At the G0W0@r2SCAN level, cubic Li5Cu12Al12 (space group I-43m) (start: r²SCAN) shows a τ_e at 2 eV (G₀W₀) of 10.9 fs, an electron inelastic mean free path λ at 2 eV in the G0W0 approximation of 6.7 nm, a quasihole lifetime at 2 eV from one-shot GW of 10.2 fs, a G0W0 hole inelastic mean free path at 2 eV of 2.9 nm and an electron inelastic mean free path λ at 5 eV in the G0W0 approximation of 1.6 nm.
According to r²SCAN, the (11-22) facet of trigonal HfZrO (space group P31m) has a surface formation energy of 1.92 J m-2.
At the r²SCAN level, tetragonal ordered BeTe0.5Se0.5 (space group I-42d) (temperature: 300) shows a c-axis phonon thermal conductivity κ_ph at T = 300 K (Boltzmann transport equation, r²SCAN meta-GGA) of 43.66 W/(m K).
According to AMSET without the carriers' screening of phonons (r2SCAN's bands fitted to HSE06's, with spin-orbit coupling), monoclinic CuAuSiTe3 (space group P21) (temperature: 600, bands: hse06, carriers: electrons, doping: 19) has a POP share of the total electron scattering rate at 600 K (pure crystal) of 68 %, an inverse electron lifetime due to polar phonons in the impurity-free crystal at 600 K of 36.6 per ps and a S (AMSET, n_e = 10¹⁹ cm⁻³, T = 600 K) of -344 μV K⁻¹.
According to perturbation theory (r2SCAN), trigonal Tl2SrPbSi2Te6 (space group P-31c) (temperature: 600, bands: hse06, carriers: electrons, doping: 19) has a high-frequency dielectric constant ε_∞ used in the AMSET calculation of 8.9.
According to the Boltzmann equation for a metal (on r2SCAN's electron-phonon coupling, with PBEsol's spin-orbit correction), tetragonal ScHf2ZrOs4 (space group I4/mmm) (spin-orbit: if heavy) has a phonon contribution to the electrical resistivity at 300 K at the r2SCAN level, with any spin-orbit coupling (SOC) correction included of 3.51 uOhm cm, an electrical resistivity due to phonon scattering at 300 K in the direction of highest conductivity (r²SCAN plus any spin-orbit coupling correction) of 3.49 uOhm cm, a resistivity anisotropy ρ_max/ρ_min (r2SCAN, with any spin-orbit correction) of 1.01, an electron λ_mfp (300 K, r2SCAN, any SOC correction applied) of 55.0 nm, a Drude relaxation time at 300 K of 57.6 fs and a r2SCAN resistivity of a square wire of width 8 nm at 300 K, including any spin-orbit correction of 25.0 uOhm cm.
According to HSE, tetragonal PbSnSe4 (space group P4122) has a theoretical minimum direct band gap of 0.44 eV.
At the r²SCAN level, the (100) surface of GdTiO3 (space group Pnma) shows an ionization potential of 3.11 eV.
At the a calculation of the electrons' pair interaction (RPA screening on LDA's bands) level, rock-salt InP (space group Fm-3m) shows a screened Coulomb parameter N(E_F)⟨W⟩_FS of 0.35.
At the r2SCAN+U level, monoclinic NaGdTiMoO6 (space group P21) (remark: the magnetic order is undecided) shows a magnetization M of 0.00 μ_B/atom.
At the r²SCAN level, rhombohedral Ru2B3 (space group R-3m) shows a magnetization M of 0.00 μ_B/atom.
At the r²SCAN level, hexagonal Zr6NbN8 (space group P63/mmc) shows a ΔH_f of -1.75 eV/atom.
According to Boltzmann equation in r2SCAN+rVV10, cubic Mg3VS4 (space group Pm-3m) (temperature: 300, grain: 20) (remark: without scattering by spins) has a Tr(κ_L)/3 at 300 K from DFT (r2SCAN) and the Boltzmann transport equation of 22.93 W/(m K), a κ_lat along the lowest-conductivity axis (T = 300 K, BTE, r²SCAN) of 22.93 W/(m K), a κ_ph anisotropy ratio (max/min, 300 K, r2SCAN-BTE) of 1.00 and a mean phonon thermal conductivity κ_ph at 300 K and 20 nm grain size calculated using r2SCAN with van der Waals corrections of 7.3 W/(m K).
At the MPB, on r2SCAN with the gap of HSE06 level, tetragonal BeSb2 (space group P41212) shows a smallest distance between the centers of two waveguides for 1550 nm light of 985 nm.
According to r²SCAN, orthorhombic Sc4SbS2 (space group Cmcm) has a shear modulus of 48 GPa and a Young's modulus E of 122 GPa.
According to TASK, orthorhombic CaBeBCN (space group Fmmm) has a theoretical energy difference ΔE_g between the smallest direct and fundamental band gaps in TASK of 0.78 eV.